First-principles data

| Crystal | Case | Functional | Remark | E_B(Ru 3d5/2) (E_F = 0, calibrated to one experimental line) [eV] | Ru 3d5/2 binding energy shift relative to the substrate peak [eV] |
|---|---|---|---|---|---|
| bare Ru(0001) | surface Ru atom (bonded to 9 Ru, and to Hf of the adsorbate; level with the adsorbate-free surface's top heavy atom) beside intact adsorbed HfF4, coverage 0.99 per nm² | RPBE ΔSCF on r2SCAN+rVV10 geometries | its lab check passed, but had no case like this | 279.51 | -0.48 |